{"compound": "PtAl4", "space_group": "I4/m", "method": "PET-OMAD-S (machine-learned potential)", "ΔHf [eV per atom]": -0.38}
{"compound": "Ga4Al2AsN3P2", "space_group": "C2", "method": "PET-OMAD-S (machine-learned potential)", "ΔHf [eV per atom]": -0.48}
{"compound": "ZrSnSe4", "system": "atomically thin sheet", "method": "LDA", "ΔHf [eV per atom]": -0.72}
{"compound": "HfTa2Si6", "space_group": "C222", "method": "LDA", "remark": "doubtful: it includes the strain energy of another functional's geometry", "ΔHf [eV per atom]": -0.58}
{"compound": "Sn5Si3", "space_group": "P-43m", "method": "RPBE", "ΔHf [eV per atom]": 0.15}
{"compound": "In3Ga2P3As2", "space_group": "R3m", "method": "PBE", "ΔHf [eV per atom]": -0.28}
{"compound": "Cu3O4", "space_group": "Fd-3m", "method": "PBEsol", "remark": "doubtful", "ΔHf [eV per atom]": -0.52}
{"compound": "CdP2SnS6", "space_group": "R-3", "method": "r²SCAN", "remark": "doubtful: it includes the strain energy of another functional's geometry", "ΔHf [eV per atom]": -0.45}